DFT results

Task: estimate the sX-LDA result for InAl5As3Sb3 [P3m1] (-1.5% biaxial strain in the (11-20) plane).
Answer: calculated band gap 0.64 eV

Q: What does r²SCAN give for SnSiO4 [I-4, no. 82] (remark: without LO-TO splitting)?
A: The highest zone-center phonon is 970 cm-1.

Q: What does HSE06 give for AlYSn2 [I4/mmm, no. 139] (remark: without LO-TO splitting)?
A: The highest zone-center phonon is 226 cm-1.

Task: estimate the HSE06 result for NiAs-type NbS (under uniaxial strain of +2% in the [1-100] direction).
Answer: lowest optical phonon at the zone centre (negative if imaginary) 147.7 cm⁻¹

Task: estimate the LDA result for Sn4GeTe5 [I4].
Answer: volume 29.8 Å³/atom

Q: What does SCAN give for CsLaTl2I6 [R3, no. 146] (remark: doubtful: it includes the strain energy of another functional's geometry)?
A: The formation energy is -1.45 eV/atom.

Task: estimate the LDA result for LaTi2PdRh [I4mm, no. 107].
Answer: volume 19.2 Å³/atom

Task: estimate the rMS-RPBEl result for Sr2BeAs2 [Cmc21] (on the lattice of Sr2BeP2).
Answer: density of states within about 0.2 eV of the Fermi level 0.078 states/eV per atom